formula & system & functional & remark & mean internuclear distance r of the bonds taking part in the stretch [Å] \\
\hline
α-cristobalite SiO$_2$(101) slab bearing 4.9 single silanols (≡Si-OH) per square nanometer of surface & band of the C-H stretch of CH2 bonded to two C (mixed with the symmetric C-H stretch of CH2 bonded to two C; one mode per cell) at the reacting site after the step O-H* + Ir(EtCp)(cod) → O-Ir(cod)* + EtCpH (cod = 1,5-cyclooctadiene), 1.6 nm² surface cell & DFT (PBEsol) & another conformer than in r2SCAN+rVV10; the product may have lower forms & 1.109 \\
amorphous Si$_3$N$_4$ slab bearing 4.3 NH$_2$ and 4.3 NH per square nanometer of surface & band of the symmetric N-H stretch of weakly hydrogen-bonded NH2 bonded to Si (one mode per cell) at the reacting site before the step N-H* + SiMe3(NMe2) → N-SiMe3* + HNMe2, 1.2 nm² surface cell & DFT (PBEsol) & one small patch, and a learned potential made the glass & 1.030 \\
(2×1) reconstruction of clean Si(001) & band of the antisymmetric Ge-H stretch of GeH2 bonded to two Ge (mixed with the antisymmetric Ge-H stretch of GeH2 bonded to Ge; one mode per cell) at the reacting site after the step Ge2H6(g) → Ge2H5* + H* (at the two atoms of one dimer (bare Si and bare Ge)), 2.4 nm² surface cell & rev-vdW-DF2 & the product may have lower forms & 1.544 \\